Sr<sub>5</sub>Ca<sub>3</sub>Si<sub>4</sub> (Pm, #6), neutral Sr vacancy (VSr) (site 1 of 5), supercell of 24 atoms; hybrid DFT (HSE06) (remark: doubtful: differences from other cells or methods may come from unequal k-meshes, smearings or other settings); maximum site-projected spin moment 0.182 Bohr magnetons